First-principles data

compound; space group; system; functional; result
β-MoSi2; -; -1.2% biaxial strain parallel to (10-10); PET-OMat-S+D3(BJ) (machine-learned potential); "energy relative to the unstrained cell 5.986 meV/atom; mean in-plane stress, positive in tension -6.298 GPa"
L10 VIr; P4/mmm; -; optB88-vdW; lowest optical phonon at the zone centre (negative if imaginary) 161.9 cm⁻¹